PBEsol+DMFT predicts that the (10-10) surface of Y3NiIn3Sn2 in P-62m (d_slab = 6.5 Å) has a largest lasting magnetic moment of any d shell in the paramagnetic regime of 0.049 μ_B, a largest equal-time local magnetic moment of any d shell of 1.005 μ_B and a ratio of the quasiparticle effective mass to the band mass of 1.035.

PBEsol+DMFT gives Ni6Co2CuIn6 in R-3 a largest lasting magnetic moment of any d shell in the paramagnetic regime of 1.760 μ_B and a largest equal-time local magnetic moment of any d shell of 1.924 μ_B.

PBEsol+DMFT predicts that the point defect O_S (site 4 of 5) in Mo2Re2S5Te3 in Pm (site fraction 1/10) has a largest lasting magnetic moment of any d shell in the paramagnetic regime of 0.103 μ_B and a largest equal-time local magnetic moment of any d shell of 1.772 μ_B.

PBEsol+DMFT predicts that the point defect Co_Nb in WC-type NbN (site fraction 1/18) has a largest lasting magnetic moment of any d shell in the paramagnetic regime of 0.083 μ_B and a largest equal-time local magnetic moment of any d shell of 1.574 μ_B.

PBEsol+DMFT predicts that the point defect P_Se in Cs2MnSe2 in Ibam (site fraction 1/12) (remark: not the ground state) has a largest lasting magnetic moment of any d shell in the paramagnetic regime of 4.779 μ_B and a largest equal-time local magnetic moment of any d shell of 4.802 μ_B.

PBEsol+DMFT gives the (10-10) surface of Sc2Fe3Cu in P6_3/mmc (d_slab = 8.3 Å) a largest lasting magnetic moment of any d shell in the paramagnetic regime of 2.067 μ_B and a largest equal-time local magnetic moment of any d shell of 2.441 μ_B.

PBEsol+DMFT predicts that the point defect N_O (site 3 of 6) in BaV3O8 in P2_1/m (site fraction 1/32) has a largest lasting magnetic moment of any d shell in the paramagnetic regime of 0.915 μ_B and a largest equal-time local magnetic moment of any d shell of 1.613 μ_B.

PBEsol+DMFT predicts that Y3MnAl3Si2 in P-62m (remark: not the ground state) has a largest lasting magnetic moment of any d shell in the paramagnetic regime of 2.315 μ_B and a largest equal-time local magnetic moment of any d shell of 2.786 μ_B.